First-principles data

At the HSE06 + spin-orbit coupling level, PbSn₃Te₄ (Cmmm) shows an intrinsic Seebeck coefficient at 300 K of 32 μV/K, an intrinsic Seebeck coefficient at 600 K of 41 μV/K and an intrinsic Seebeck coefficient at 900 K of 61 μV/K.
At the HSE06 + spin-orbit coupling level, ordered GeSe₀.₈S₀.₂ (C2/m) shows a 300 K undoped thermopower along the axis of third-highest σ of 159 μV/K, a 600 K undoped thermopower along the axis of third-highest σ of 91 μV/K and a 900 K undoped thermopower along the axis of third-highest σ of 65 μV/K.
At the r2SCAN + spin-orbit coupling level, IrN2 (P21/c) (remark: The undoped crystal's own electrons and holes change the coefficient by 10 μV/K or more up to 10¹⁹ per cm³ at 600 K and up to 10²⁰ at 900 K, and the second set's often at heavier doping and lower temperature too. Those values hang on the gap, and on giving electrons and holes the same relaxation time. r2SCAN usually makes a gap too narrow. HSE06 gives these bands a gap of 1.10 eV) shows a Seebeck coefficient along the maximum-conductivity direction at zero doping and T = 300 K of 286 μV/K, a Seebeck coefficient along the maximum-conductivity direction at zero doping and T = 600 K of 299 μV/K, a Seebeck coefficient along the maximum-conductivity direction at zero doping and T = 900 K of 235 μV/K, a zero-doping Seebeck coefficient at 300 K in the second most conductive principal direction of 787 μV/K, a zero-doping Seebeck coefficient at 600 K in the second most conductive principal direction of 474 μV/K and a zero-doping Seebeck coefficient at 900 K in the second most conductive principal direction of 377 μV/K.
At the r2SCAN + spin-orbit coupling level, Cu₂CdSiTe₂Se₂ (Fmm2) (remark: The undoped crystal's own electrons and holes change the coefficient by 10 μV/K or more up to 10¹⁸ per cm³ at 600 K and up to 10¹⁹ at 900 K, and the second set's often at heavier doping and lower temperature too. Those values, of which some even have their sign reversed, hang on the gap, and on giving electrons and holes the same relaxation time. r2SCAN usually makes a gap too narrow. HSE06 gives these bands a gap of 1.08 eV) shows an intrinsic Seebeck coefficient at 300 K of -501 μV/K, an intrinsic Seebeck coefficient at 600 K of -280 μV/K and an intrinsic Seebeck coefficient at 900 K of -199 μV/K.
At the r2SCAN + spin-orbit coupling level, CdSnGeAsP (P1) (remark: The undoped crystal's own electrons and holes change the coefficient by 10 μV/K or more up to 10²⁰ per cm³ at 300 K, up to 10²⁰ at 600 K and up to 10²⁰ at 900 K, and the second set's often at heavier doping and lower temperature too. Those values, of which some even have their sign reversed, hang on the overlap, and on giving electrons and holes the same relaxation time. r2SCAN can close a real gap. HSE06 gives these bands a gap of 0.04 eV) shows an intrinsic Seebeck coefficient at 300 K of -23 μV/K, an intrinsic Seebeck coefficient at 600 K of -38 μV/K and an intrinsic Seebeck coefficient at 900 K of -36 μV/K.
At the r2SCAN + spin-orbit coupling level, vacancy-ordered double perovskite Cs2PtBr6 (Fm-3m) (remark: The undoped crystal's own electrons and holes change the coefficient by 10 μV/K or more up to 10¹⁸ per cm³ at 900 K, and the second set's often at heavier doping and lower temperature too. Those values hang on the gap, and on giving electrons and holes the same relaxation time. r2SCAN usually makes a gap too narrow. HSE06 gives these bands a gap of 2.20 eV) shows an intrinsic Seebeck coefficient at 900 K of -614 μV/K.
According to r2SCAN + spin-orbit coupling, Ag₂InGaTe₄ (I4̄2m) (remark: The undoped crystal's own electrons and holes change the coefficient by 10 μV/K or more up to 10¹⁸ per cm³ at 300 K, up to 10¹⁹ at 600 K and up to 10²⁰ at 900 K, and the second set's often at heavier doping and lower temperature too. Those values, of which some even have their sign reversed, hang on the gap, and on giving electrons and holes the same relaxation time. r2SCAN usually makes a gap too narrow. HSE06 gives these bands a gap of 0.43 eV) has an intrinsic Seebeck coefficient at 300 K of -107 μV/K, an intrinsic Seebeck coefficient at 600 K of -113 μV/K and an intrinsic Seebeck coefficient at 900 K of -110 μV/K.
According to r2SCAN + spin-orbit coupling, BiSnBS₄ (P2₁) has a Seebeck coefficient along the maximum-conductivity direction at zero doping and T = 900 K of 679 μV/K, a zero-doping Seebeck coefficient at 900 K in the second most conductive principal direction of -336 μV/K and a 900 K undoped thermopower along the axis of third-highest σ of -372 μV/K.